First-principles data

| Compound | Method | Result | experiment |
|---|---|---|---|
| BaTiO3(010) [Amm2] deposited on SrTiO3(110) [Pm-3m], lattice match 2 | r2SCAN+rVV10 with HSE06 band edges | valence band offset of BaTiO3 with respect to SrTiO3 -0.0876 eV; conduction band offset of BaTiO3 with respect to SrTiO3 0.0923 eV | the interface of SrTiO3 with BaTiO3: valence band offset = 0 eV (in size) |
| Pnma NaMgF3(001) on R3c BiFeO3(11-20) | r2SCAN+rVV10 with HSE06 band edges | valence band offset of NaMgF3 with respect to BiFeO3 -3.78 eV; conduction band offset of NaMgF3 with respect to BiFeO3 2.44 eV | - |
| BaI2(101) [Pnma] deposited on In2O3(110) [Ia-3] | r2SCAN+rVV10 with HSE06 band edges | valence band offset of BaI2 with respect to In2O3 0.708 eV; conduction band offset of BaI2 with respect to In2O3 2.00 eV | - |
| Te2SO7(110) [Pmn21] deposited on SnO2(101) [P42/mnm] | r2SCAN+rVV10 with HSE06 band edges | valence band offset of Te2SO7 with respect to SnO2 0.516 eV; conduction band offset of Te2SO7 with respect to SnO2 2.49 eV | - |
| SiO2(101) [P41212] deposited on MgPdF6(0001) [R-3] | r2SCAN+rVV10 with HSE06 band edges | valence band offset of SiO2 with respect to MgPdF6 1.50 eV; conduction band offset of SiO2 with respect to MgPdF6 4.82 eV | - |
| Pnnm OsP2(101) on I-42d CuGaSe2(101) | r2SCAN+rVV10 with HSE06 band edges | valence band offset of OsP2 with respect to CuGaSe2 0.186 eV; conduction band offset of OsP2 with respect to CuGaSe2 0.199 eV | - |
| Fm-3m CsH(110) on I-42d CuGaSe2(110) | r2SCAN+rVV10 with HSE06 band edges | valence band offset of CsH with respect to CuGaSe2 -0.457 eV; conduction band offset of CsH with respect to CuGaSe2 1.40 eV | - |
| I222 Ag2BaSnSe4(001) on Pnma CaMnO3(010) | r2SCAN+rVV10 with HSE06 band edges | valence band offset of Ag2BaSnSe4 with respect to CaMnO3 2.29 eV; conduction band offset of Ag2BaSnSe4 with respect to CaMnO3 1.26 eV | - |
| LaCuO2(01-12) [R-3m] deposited on BaO(100) [Fm-3m] | r2SCAN+rVV10 with HSE06 band edges | valence band offset of LaCuO2 with respect to BaO 0.226 eV; conduction band offset of LaCuO2 with respect to BaO 0.816 eV | - |
| PbZrO3(011) [Pbam] deposited on BaTe2(101) [I4/mcm] | r2SCAN+rVV10 with HSE06 band edges | valence band offset of PbZrO3 with respect to BaTe2 -1.56 eV; conduction band offset of PbZrO3 with respect to BaTe2 0.894 eV | - |
| LaAsTe(001) [Pnma] deposited on MgGeO3(110) [C2/c] | r2SCAN+rVV10 with HSE06 band edges | valence band offset of LaAsTe with respect to MgGeO3 4.19 eV; conduction band offset of LaAsTe with respect to MgGeO3 0.0643 eV | - |
| Pna21 BiInO3(100) on Fd-3m MgAl2O4(110) | r2SCAN+rVV10 with HSE06 band edges | valence band offset of BiInO3 with respect to MgAl2O4 0.887 eV; conduction band offset of BiInO3 with respect to MgAl2O4 -2.54 eV | - |